[DFT (r2SCAN)] NaLi2BO3 in P21/m: density = 2.37 g/cm³, cohesive energy = 5.01 eV/atom [measured: NaLi2BO3 (P21/c): density = 2.32 g/cm³ (single crystal, calculated from the measured cell, X-ray diffraction)]